Calculated properties

crystal & symmetry & case & method & result \\
\hline
CaBiO3 & R3 & - & HSE06 hybrid DFT & computed minimum direct energy gap 3.00 eV; computed SOC-corrected band gap 2.79 eV \\
SrCaMgP2 & Cmc21 & - & HSE06 hybrid DFT & computed VBM–CBM gap 1.76 eV \\
Ni$_{2}$Si$_{3}$ & P6$_{3}$/mmc & compare: mixture & RPBE & V$_{RPBE}$ 13.44 Å3/atom; RPBE formation energy -0.358 eV per atom \\
SrSbO$_{2}$Cl & Cmcm & - & r²SCAN+rVV10, averaged at 300 K & mean hole effective mass m$_{h}$* 2.54 m_0 \\
Sn$_{2}$Te$_{3}$ & R$\bar{3}$m & (0001) slab & r2SCAN meta-GGA & WF 4.93 eV \\
KOsO$_{4}$ & I4$_{1}$/a & - & r2SCAN meta-GGA & E$_{f}$ -1.41 eV per atom \\
Hf2Al3C4 & P63/mmc & - & r2SCAN meta-GGA & mass density 7.66 g/cc; energy above the lowest-energy combination of other phases -1 meV atom⁻¹; atomization energy per atom 6.64 eV per atom; electronic DOS g(E$_{F}$) 0.09 per eV per atom \\
YZr$_{2}$Sn & Cmcm & - & r2SCAN meta-GGA & K$_{0}$ 79 GPa \\
MoRu$_{3}$ & P6$_{3}$/mmc & (20$\bar{2}$1) slab & r2SCAN meta-GGA & WF 4.79 eV \\
scandium silver nitride Sc3AgN & C2/c & (1 0 0)-oriented surface & r2SCAN meta-GGA & γ$_{surf}$ 1.42 J/m^2 \\
BaRh$_{2}$Sn$_{2}$ & I4/mmm & (001) slab & DFT (PBEsol) & WF 1.88 eV \\
MnFe$_{4}$Ga & P$\bar{1}$ & (010) slab & r2SCAN meta-GGA & γ$_{surf}$ 1.98 J/m^2 \\
SrMg$_{6}$Zn$_{3}$ & C2/m & - & r²SCAN+rVV10 & G-modulus 30 GPa; elastic modulus 74 GPa \\
Ga2V3O8 & Cmce & - & r²SCAN+rVV10 & largest site-resolved magnetic moment 1.23 μB; magnetic polarization J 0.00 T; magnetic energy difference ΔE = E$_{other}$ − E$_{FM}$ (lowest-energy other order) -32 meV per magnetic atom \\
Mg$_{2}$GaPN$_{4}$ & Pmn2$_{1}$ & - & HSE06 hybrid DFT & volume per atom 10.9 Å3/atom \\
Ba6IrO2 & C2/m & (001) surface & r2SCAN meta-GGA & adsorption energy of intact N$_{2}$ (r²SCAN) -0.61 eV \\